DFT results

## CuPt-ordered GaP0.5As0.5 (space group R3m, No. 160), neutral Cu interstitial defect, 28 atoms per supercell
DFT-PBEsol results
maximum displacement of a host atom from its unrelaxed position: 0.073 Å

## MgIn2N2 (space group R-3m), (11-20) surface, 8.3 Å film
DFT-PBE results
VBM depth below vacuum: 4.19 eV